Task: estimate the r²SCAN+U result for Ti2MgO4 in P1.
Answer: volume 11.2 Å3/atom

Task: estimate the r2SCAN result for TaAl in P21/m.
Answer: Ta–Al nearest-neighbor distance 2.70 angstrom

Q: What does r2SCAN give for Pt7Li in Fm-3m?
A: The C11 is 326 GPa, the C12 is 200 GPa and the C44 is 100 GPa.

Q: What does r2SCAN give for Hf4GeAs7 in Pm?
A: The calculated band gap E_g is 0.00 eV.

Q: What does r²SCAN+rVV10 give for KTb(C2O4)(SO4)·H2O in P21/c?
A: The effective hole mass parallel to a is 7.5 m_0.

Q: What does r2SCAN give for LaNiPdSi2 in I-4m2?
A: The imaginary part of the interband dielectric function at 3 eV is 10 and the imaginary part of the interband dielectric function at 5 eV is 9.8.

Q: What does r2SCAN give for Au6Mg5Ge in Cmmm?
A: The Mg–Au nearest-neighbor distance is 2.80 angstrom and the Au–Ge nearest-neighbor distance is 2.86 angstrom.

Task: estimate the r²SCAN+rVV10 result for TiK3Br7 in Cm.
Answer: ΔH_f -1.65 eV/atom

Q: What does r2SCAN give for AgPtBa6 in P-31c?
A: The volume is 53.1 Å3/atom.

Q: What does r2SCAN give for Pt3CrLa2As4 in P-4m2?
A: The average Bader volume of La is 21.6 Å³, the average Bader volume of Cr is 13.8 Å³, the average Bader volume of Pt is 22.0 Å³ and the average Bader volume of As is 19.0 Å³.

Task: estimate the r2SCAN result for Zr6C2O in Pnnm (remark: metallic, and in good metals electrons carry most of the heat).
Answer: B/G 2.15, longitudinal speed of sound 6.16 km/s, v_t 3.30 km/s, v_m 3.69 km/s, Debye temperature T_D 429 K and minimum lattice thermal conductivity κ_min 1.1 W/m·K

Q: What does r²SCAN+rVV10 give for C13H21Cl2Ir in P-1?
A: The ΔH_f is -0.17 eV/atom.

Task: estimate the HSE06 result for InIBr in C2.
Answer: calculated band gap E_g 2.82 eV

Q: What does r²SCAN+rVV10 give for HgBiKBr6 in P312?
A: The average Bader volume of K is 22.2 Å³, the average Bader volume of Bi is 22.1 Å³, the average Bader volume of Hg is 21.1 Å³ and the average Bader volume of Br is 40.9 Å³.

Q: What does r2SCAN give for Ga5Mg in C2/m?
A: The imaginary part of the interband dielectric function at 3 eV is 7.8 and the imaginary part of the interband dielectric function at 5 eV is 1.7.

Q: What does r2SCAN give for GaIr2CaP in P4/nmm?
A: The real permittivity ε′ at 633 nm is 0.80 and the imaginary permittivity ε″ at 633 nm is 15.

Q: What does r²SCAN+rVV10 give for LiGeSbTe3 in P3m1?
A: The average electron effective mass is 0.33 m_0.

Q: What does r2SCAN give for ScGe3 in Pm-3m?
A: The plasma frequency is 8.58 eV, the √⟨v_F²⟩ is 10.0 ×10⁵ m/s and the ρ·λ is 7.16 ×10⁻¹⁶ Ω m².

Task: estimate the r2SCAN result for PdPtAg4 in Pmmm.
Answer: lightness (L*) 82, a* coordinate in CIELAB color space -1, b* (CIELAB color) 8 and CIELAB chroma C* 8

Q: What does r2SCAN give for Ni9CaSr2 in R-3m?
A: The plasma frequency is 2.82 eV, the √⟨v_F²⟩ is 2.59 ×10⁵ m/s, the ρ·λ is 18.3 ×10⁻¹⁶ Ω m², the lowest Drude plasma frequency is 2.11 eV, the ħω_p (max) is 3.11 eV and the ρλ product along the best axis is 15.4 ×10⁻¹⁶ Ω m².

Q: What does r2SCAN give for Al3Cu2Pd2 in R-3m?
A: The ρλ product along the least favorable axis is 12.4 ×10⁻¹⁶ Ω m².

Q: What does r²SCAN + spin-orbit coupling give for C4H17B11 in P21/m?
A: The spin splitting of the valence band is 0.00 meV, the valence-band spin-splitting coefficient α is 0.00 eV Å, the conduction band spin-splitting energy is 0.00 meV and the CB spin-splitting coefficient α is 0.00 eV Å.

Q: What does r²SCAN+rVV10 give for Li3AsO4·8H2O in P1?
A: The volume is 8.5 Å3/atom.

Q: What does r2SCAN give for Ga8Ag3Sr3 in Immm?
A: The wavelength of the dip in reflectivity is 560 nm and the minimum reflectance of the dip is 57 %.